Simulation summary

Calculations on a surface O atom (bonded to Si, and to Al of the adsorbate; 0.6 Å below the adsorbate-free surface's top heavy atom; one of 2 alike) beside the adsorbed product of the step O-H* + O-AlBr2* → (O)2AlBr* + HBr (earlier: AlBr3 monomer binds at O-H and loses Br as HBr) on OH-terminated amorphous SiO2 (4.1 OH nm⁻²) (coverage 0.69 per nm²) with HSE06 ΔSCF on r²SCAN+rVV10 geometries (remark: its lab check passed, but had no case like this; one small patch, and a learned potential made the glass; the surface is metastable, as it has a lower form; the product may have lower forms) yield a binding energy Eb of the oxygen 1s level with respect to the vacuum level of the surface without adsorbates (calibrated to one measured line) of 537.06 eV and an O 1s binding energy shift relative to the substrate peak of -1.11 eV.
Calculations on a surface O atom (bonded to H and 2 Hf, and to Si of the adsorbate; 0.2 Å above the adsorbate-free surface's top heavy atom) beside the adsorbed product of the step O-H* + Si2Cl6 → O-Si(SiCl3)Cl2* + HCl (SiCl3 = trichlorosilyl) on hydroxylated m-HfO2(001) slab with 7.6 bridge-bonded OH per nm² of surface (coverage 0.95 per nm²) with HSE06 ΔSCF on r²SCAN+rVV10 geometries (remark: its lab check passed, but had no case like this; the product may have lower forms) yield a binding energy Eb of the oxygen 1s level with respect to the vacuum level of the surface without adsorbates (calibrated to one measured line) of 537.87 eV and an O 1s binding energy shift relative to the substrate peak of 2.56 eV.